Simulation summary

Crystal  Symmetry  Case  Theory  Remark  Result
intermetallic NbNiPt  No. 47  1 + 1 superlattice  WC  -  density of states within about 0.4 eV of the Fermi level 0.711 states/eV per atom
Co2FeGa2Ir2Zn  No. 99  1 + 1 superlattice  PBEsol  -  elastic Debye temperature 403.8 K
Cu2In2PdPtZr2  No. 47  2 + 2 superlattice  PBEsol  -  calculated band gap 0.00 eV
Cu2P2SiSnZr2  No. 115  -  MS1  doubtful: it includes the strain energy of another functional's geometry  energy of formation -0.59 eV per atom